At the r2SCAN level, Hf3Ir2In3 (space group P-62m) shows a volume of 19.7 Å³/atom.
According to RPBE, a CuAl2-type iron hemiboride(332) slab has a surface energy of 2.49 J/m2.
At the r2SCAN level, Ba2SrTi2O7 (space group I4/mmm, no. 139) shows a reflectance at 58.4 nm by TDDFT of 10.5 %, a reflectance at 30.4 nm by TDDFT of 1.33 %, a depth of absorption at 58.4 nm by TDDFT of 6.5 nm and a depth of absorption at 30.4 nm by TDDFT of 15.1 nm.
At the r2SCAN level, NiGaSi (space group F-43m, no. 216) shows a shear modulus of 52 GPa and a Young's modulus of 139 GPa.
According to r2SCAN, a sulfur interstitial (S_{i}) in Fe5Ge (space group P-3m1, no. 164) has a binding energy of one added S atom of -2.48 eV, a volume that one added S atom takes up of 18.6 Å³ and a change of the cell's net moment with one S atom added of -0.23 μB.
At the r²SCAN+rVV10 level, Cs2Zn3SnP4 (space group Cm) shows a net moment of 0.00 μB/atom.
At the r²SCAN, against HSE06's band edges level, a tin dopant on a vanadium site (Sn_{V}) in Zn4V2O9 (space group P21, no. 4) shows a defect's donor level, below the conduction-band bottom of 3.34 eV, a defect's acceptor level, above the valence-band top of 0.72 eV, a defect's deepest level, from the nearer band edge of 0.72 eV, a peak of the defect's emission of 2.64 eV and a defect's classical barrier to capture of 2.73 eV.
At the r2SCAN level, a Th2Al3Si(111) slab (space group Pmm2, no. 25) shows a surface energy of 1.14 J/m2.